| Formula | Case | Method | Remark | Shortest bond length between an N atom of the adsorbate and an Ti atom of the surface [angstrom] | Shortest bond from adsorbate N to surface N [angstrom] |
|---|---|---|---|---|---|
| atomic N adsorbed on TiN(111), with a full layer of NH in the places of the next N | coverage 1.08 per nm² | r²SCAN+rVV10 | an idealized termination; a bond of the surface opens | 1.99 | 1.36 |